[r²SCAN] ruthenium monoaluminide (#221), tantalum on a ruthenium site at an antiphase domain boundary lying on (110), displacement vector 1/2[1-11], after lateral displacement from the ideal structure: nearest-neighbor distance of Ta on the site nearest the fault plane = 2.643 Å, d_NN(Ta) far from the fault = 2.768 Å, relaxation volume Ω_rel in the bulk-like region distant from the fault = 7.1 Å³